Simulation summary

Compound, Symmetry, Functional, Incompressibility [GPa], observed
SnCdCs₂, #63, r2SCAN+rVV10, 13, -
AuKS, #63, r2SCAN+rVV10, 22, -
Tb5BS4, I4/m, r2SCAN+rVV10, 98, -
K2HfTe2Br, P-3m1, r2SCAN+rVV10, 31, -
Ca2Y4Te5Cl2, R-3m, r2SCAN+rVV10, 44, -
MoBO₃, #176, r2SCAN+U, 65, -
YSi9O2, P-3m1, r2SCAN meta-GGA, 106, -
KI, P63/mmc, r2SCAN meta-GGA, 12, KI (Fm-3m): bulk modulus = 11.7 GPa
NaAuS, C2/m, r2SCAN meta-GGA, 20, -
CaRh2O4, Pnma, r2SCAN meta-GGA, 203, -
Zn₃Cu₁₁GeS₁₅, #8, r2SCAN meta-GGA, 86, -
Bi₂GeO₅, #36, r2SCAN meta-GGA, 67, -
Ti3Ru3AsP2, Pnma, r2SCAN+rVV10, 225, -
Li₂GeSe₂, #11, r2SCAN+rVV10, 30, -
InCu₂BSe₄, #82, r2SCAN meta-GGA, 75, -
Zr₂PtSe₆, #162, r2SCAN+rVV10, 30, -